| Formula | System | Functional | Smallest bonded Ti–N distance [Å] | Longest Ti–N bond length [Å] | Titanium–nitrogen bond distance to the adsorbate [Å] |
|---|---|---|---|---|---|
| bare (100) face of TiN | surface Ti atom (bonded to 5 N, and to N of the adsorbate; 0.1 Å below the adsorbate-free surface's top heavy atom; one of 2 alike) beside intact adsorbed SiH(NMe2)3, coverage 0.86 × 10¹⁴ cm⁻² | r²SCAN+rVV10 | 2.02 | 2.28 | 2.33 |